Computed values

orthorhombic (Pca2_1) HfO<sub>2</sub>(001) ferroelectric capacitor with Ru(0001) electrodes at zero bias, 8 cation planes thick, hcp Ru strained to fit the film, abrupt single-domain model, polarization counted from cubic fluorite, polarized from bottom to top, with one O moved from the film's outermost layer into the electrode at the top interface, one per 79 Å², neutral cell / r²SCAN+rVV10 (remark: not checked against measurements; the electrode is strained by up to 6.4%) / relaxed vacancy–Ru nearest-neighbor distance: 2.24 angstrom / relaxed vacancy–O nearest-neighbor distance: 2.05 angstrom / relaxed vacancy–Hf nearest-neighbor distance: 1.97 angstrom / equilibrium distance from the moved O to the nearest Ru: 1.90 angstrom